Sr4Ag3AuBi4 (space group P-43m) / BLYP / ΔEf -0.7 eV atom⁻¹
TaV₂W₃ (space group P4/mmm) / HSE06 (remark: doubtful: it includes the strain energy of another functional's geometry) / ΔEf -0.1 eV atom⁻¹
Sc₄Zn₃Al (space group R3̄m) / PET-OMAD-S (machine-learned potential) / ΔEf -0.4 eV atom⁻¹
Rh₂NiAl₄ (space group R3̄m) / SevenNet-l3i5 (machine-learned potential) / ΔEf -0.9 eV atom⁻¹
Zn₂SnSe₂S₂ (space group P2) / PET-MAD-S 1.6 (machine-learned potential) / ΔEf -0.7 eV atom⁻¹
NiSbO4 (space group I41md) / vdW-DF-C09 (remark: doubtful: it includes the strain energy of another functional's geometry) / ΔEf -1.1 eV atom⁻¹
MnNi₆Ga (space group P6̄m2) / PBEsol / ΔEf -0.2 eV atom⁻¹
Zr₁₀Ga₆C (space group P3̄1m) / HSE06 / ΔEf -0.7 eV atom⁻¹